DFT results

* amorphous HfO2 (6.7 OH/nm²) after the reaction Ru(dmbd)(CO)3 → Ru(dmbd)(CO)2* + CO, reaction Ru(dmbd)(CO)2* + H2 → Ru(dmbd)(CO)2(H2) (which leaves the surface), 1.19 nm² cell: rev-vdW-DF2//r²SCAN+rVV10 (remark: not checked against measurements; one patch of a glass that a learned potential made; the precursor's own reaction is doubtful) E_a from the adsorbed state 0.64 eV, reaction energy with the products still adsorbed, referenced to the separated reactants 0.02 eV, reaction energy for desorption of the gaseous product 0.65 eV
* Si(100)-(2×1), with one H on each dimer atom, carrying the product of Ru(dmbd)(CO)3 → Ru(dmbd)(CO)2* + CO, reaction Ru(dmbd)(CO)2* + H2 → Ru(dmbd)(CO)(H2)* + CO, 1.18 nm² cell: ωB97M-V//r²SCAN+rVV10 (remark: not checked against measurements; other bonds change too) E_a from the adsorbed state 1.63 eV, transition-state energy relative to the separated reactants 1.52 eV, reaction energy with the products still adsorbed, referenced to the separated reactants 1.42 eV, overall reaction energy, separated reactants to separated products 1.77 eV, reaction energy for desorption of the gaseous product 0.35 eV
* amorphous MoO3, OH coverage 4.1 nm⁻² (native MoOx model), reaction C6H11* + H2 → C6H12 + H* at a full inhibitor layer of 3-hexyne (bound by hexyne + H* → C6H11*; 2.7 per nm²), 1.46 nm² cell: r²SCAN+rVV10 (remark: this method missed its lab check on layers' densities and losses; one patch of a glass that a learned potential made) E_a from the adsorbed state 1.77 eV, transition-state energy relative to the separated reactants 1.64 eV, overall reaction energy, separated reactants to separated products -0.11 eV
* a-WO3 (4.1 OH nm⁻²), modelling the native oxide of tungsten, bearing the surface product of O-H* + MoO2Br2 → O-MoO2Br* + HBr, reaction MoO2Br* + H2 → MoHOBr(OH)*, 1.46 nm² cell: r²SCAN+rVV10 (remark: not checked against measurements; one patch of a glass that a learned potential made) E_a from the adsorbed state 1.44 eV, transition-state energy relative to the separated reactants 1.33 eV, reaction energy with the products still adsorbed, referenced to the separated reactants 0.23 eV
* bare TiN(100) slab, reaction Mo(cht)(CO)3 → Mo(cht)(CO)2* + CO* (and then CO leaves to the gas; Mo(cht)(CO)3 = tricarbonyl(cycloheptatriene)molybdenum) at a full inhibitor layer of pyridine (bound by pyridine → C5H4N* + ½ H2; 4.5 per nm²), less one molecule per cell,, 1.78 nm² cell: r²SCAN+rVV10 (remark: not checked against measurements; a spectator ligand has slipped on or left its metal; an unconfirmed saddle; its electronic state is in doubt) E_a from the adsorbed state 1.78 eV
* α-cristobalite SiO2(101) surface with 4.9 OCH3 groups per nm², reaction OMe* + MoCl5 → Cl* + MoCl4(OMe), 1.63 nm² cell: HSE06-D3(BJ)//r²SCAN+rVV10 (remark: r2SCAN+rVV10 missed its lab check on barriers; an approximate top, which may be no true saddle) E_a from the adsorbed state 1.22 eV, transition-state energy relative to the separated reactants 0.40 eV
* amorphous Al2O3 surface with an OH density of 7.2 nm⁻², reaction C8H11O3Si* + H2 → C8H12O3Si + H* at a full inhibitor layer of trimethoxy(phenyl)silane (bound by SiPh(OMe)3 + H* → SiC8H11O2* + CH4O; 1.8 per nm²), 1.11 nm² cell: optB88-vdW//r²SCAN+rVV10 (remark: r2SCAN+rVV10 missed its lab check on layers' densities and losses; crowded by its periodic images; one patch of a glass that a learned potential made; the slab has a lower form) E_a from the adsorbed state 1.97 eV, transition-state energy relative to the separated reactants 1.85 eV
* wurtzite CoO(0001) with 5.7 bridging OH per nm² (a model of cobalt's native oxide), carrying the product of O-H* + RuCpEt(CO)2 → O-RuEt(CO)2* + CpH, reaction RuEt(CO)2* + H2 → RuH(CO)2* + C2H6, 1.40 nm² cell: rev-vdW-DF2//r²SCAN+rVV10 (remark: not checked against measurements; a higher saddle may lie on the way; this method nearly closes the oxide's gap) E_a from the adsorbed state 0.93 eV, transition-state energy relative to the separated reactants 0.87 eV
* amorphous TiO2 with 4.1 OH/nm² after O-H* + Ru(dmpd)2 → O-Ru(dmpd)* + Hdmpd, reaction Ru(dmpd)* + H2 → RuH(dmpd)* + H* (with that H on an atom that held the fragment), 1.46 nm² cell: rev-vdW-DF2//r²SCAN+rVV10 (remark: not checked against measurements; one patch of a glass that a learned potential made; the precursor's own reaction is doubtful) E_a from the adsorbed state 0.55 eV, transition-state energy relative to the separated reactants 0.18 eV, reaction energy with the products still adsorbed, referenced to the separated reactants -0.52 eV
* bare cubic TaN(100), distorted, reaction Ru(EtCp)(NC4H4) → Ru(EtCp)* + NC4H4* (Ru(EtCp)(NC4H4) = (ethylcyclopentadienyl)(pyrrolyl)ruthenium), 1.54 nm² cell: RPBE//r²SCAN+rVV10 (remark: r2SCAN+rVV10 missed its lab check on barriers; a higher saddle may lie on the way; a structure isn't fully relaxed; its electronic state is in doubt; the adsorbed molecule has a nearly broken bond; the ideal slab's distortion is peculiar to this cell) E_a from the adsorbed state 0.28 eV
* β-Si3N4(0001) with 6.0 OH and 6.0 NH per nm², carrying the product of O-H* + Ru(cymene)(chd) → O-Ru(cymene)(chd·H)*, reaction Ru(cymene)(chd·H)* + H2 → RuH(cymene)* + chd·H2, 1.50 nm² cell: ωB97M-V//r²SCAN+rVV10 (remark: not checked against measurements; a lower path may exist; the saddle may be that of another motion; the slab has a lower form) E_a from the adsorbed state 0.66 eV, transition-state energy relative to the separated reactants 0.55 eV
* hexagonal-phase La2O3(0001) hydroxylated to 10.0 OH groups/nm², reaction MoCl5 → MoCl4* + Cl* at a full inhibitor layer of aniline (bound by aniline + OH* → C6H6N* + H2O; 3.3 per nm²), 1.20 nm² cell: HSE06-D3(BJ)//r²SCAN+rVV10 (remark: not checked against measurements; a higher saddle may lie on the way; an unconfirmed saddle; other bonds change too; the adsorbed precursor is ionized, so this holds only at about one per cell; the inhibitors move aside, over an unknown barrier; the slab has a lower form; the surface has many forms, and lower ones may exist) E_a from the adsorbed state 0.58 eV
* clean C54-TiSi2(001), reaction C5H13O2Si* + H2O → C5H14O2Si + OH* at a full inhibitor layer of trimethoxy(propyl)silane (bound by Si(nPr)(OMe)3 → SiC5H13O2* + CH3O*; 1.3 per nm²), 1.57 nm² cell: optB88-vdW//r²SCAN+rVV10 (remark: r2SCAN+rVV10 missed its lab check on layers' densities and losses; the slab has a lower form) E_a from the adsorbed state 0.64 eV, transition-state energy relative to the separated reactants -0.22 eV, reaction energy with the products still adsorbed, referenced to the separated reactants -0.99 eV, overall reaction energy, separated reactants to separated products 0.65 eV, reaction energy for desorption of the gaseous product 1.65 eV
* clean (110) facet of W, reaction C6H13F3NSi* → C3H4F3* + C3H9NSi* at a full inhibitor layer of (dimethylamino)dimethyl(3,3,3-trifluoropropyl)silane (bound by SiMe2(C2H4CF3)(NMe2) → SiC6H13NF3* + CH3*; 1.3 per nm²), 1.48 nm² cell: rev-vdW-DF2//r²SCAN+rVV10 (remark: r2SCAN+rVV10 missed its lab check on layers' densities and losses) energy barrier 0.68 eV
* bare β-Mo2N(001), reaction SiMe3(NMe2) → SiMe3* + NMe2* (SiMe3(NMe2) = (dimethylamino)trimethylsilane), 1.44 nm² cell: optB88-vdW//r²SCAN+rVV10 (remark: r2SCAN+rVV10 missed its lab check on barriers; its electronic state is in doubt; r2SCAN+rVV10's magnetism here may be an artefact; the path was followed in a higher electronic state; the slab has a lower form) E_a from the adsorbed state 1.05 eV, transition-state energy relative to the separated reactants -0.39 eV
* hydrogen-terminated 4H-SiC(0001) surface with one H bonded to each topmost Si, reaction Si-H* + HfCp(NMe2)3 → Si-Hf(C5H5)(NMe2)2* + HNMe2 (HfCp(NMe2)3 = (cyclopentadienyl)tris(dimethylamido)hafnium), 0.98 nm² cell: r²SCAN+rVV10 (remark: this method missed its lab check on barriers; from a constrained structure, not a true saddle; on the hexagonally stacked one of this polytype's two terraces) E_a from the adsorbed state 1.80 eV, transition-state energy relative to the separated reactants 1.20 eV